Calculated properties

DFT (PBEsol) predicts that cubic V (Im-3m) has a density of states within about 0.2 eV of the Fermi level of 1.742 states/eV per atom and a mean Fermi velocity of 4.067 10⁵ m/s.

r2SCAN meta-GGA predicts that a (110)-oriented tetragonal intermetallic HfTiAg2 surface (P4mm) (9.4 Å film) has a density of states within about 0.2 eV of the Fermi level of 0.761 states/eV per atom.

r2SCAN meta-GGA predicts that a (100) surface slab of Au2Cu8Si (gold copper silicide) (about 13 Å thick (on the ordered crystal's own axes), with Ag for the outermost Au) (remark: doubtful) has a density of states within about 0.2 eV of the Fermi level of 0.267 states/eV per atom.

DFT-LDA gives tetragonal intermetallic Ca3MgIn4 (P4/mmm) a density of states within about 0.2 eV of the Fermi level of 0.389 states/eV per atom.

DFT (PBEsol) predicts that a (110)-oriented tetragonal intermetallic YZr2Zn surface (P4mm) (4.6 Å film) has a density of states within about 0.2 eV of the Fermi level of 1.170 states/eV per atom.

HSE12s gives MnPt3Cu (Cmcm) (remark: not the ground state) a density of states within about 0.2 eV of the Fermi level of 0.342 states/eV per atom, a spin polarisation near the Fermi level of -18.51 % and a largest spin moment on one atom of 4.460 μB.

HSE06 hybrid DFT predicts that a (100)-oriented monoclinic intermetallic Ru2Rh3Pt4 surface (C2/m) (21.8 Å film) has a density of states within about 0.2 eV of the Fermi level of 0.934 states/eV per atom.

HSE06 hybrid DFT gives a (100)-oriented tetragonal In3Ga2Te3Se2 surface (I4/mmm) (4.2 Å film) (remark: doubtful) a density of states within about 0.2 eV of the Fermi level of 0.231 states/eV per atom.

r2SCAN+SOC predicts that a (001)-oriented β-LiSn surface (I4_1/amd) (10.7 Å film) (remark: doubtful) has a density of states within about 0.2 eV of the Fermi level of 0.423 states/eV per atom.

DFT (PBEsol) predicts that a (100) slab of monoclinic Sc2Pd2Ge (scandium palladium germanide) (C2/c) (8.5 Å film) has a density of states within about 0.2 eV of the Fermi level of 0.675 states/eV per atom.

MS-PBEl gives a (100) slab of monoclinic Ca2Pd3Sb2 (calcium palladium antimonide) (C2/m) (9.9 Å film) a density of states within about 0.2 eV of the Fermi level of 0.484 states/eV per atom.

vdW-DF gives a (100)-oriented tetragonal intermetallic ScMnPt2 surface (I4/mmm) (4.1 Å film) a density of states within about 0.2 eV of the Fermi level of 0.586 states/eV per atom, a spin polarisation near the Fermi level of -24.07 % and a largest spin moment on one atom of 4.342 μB.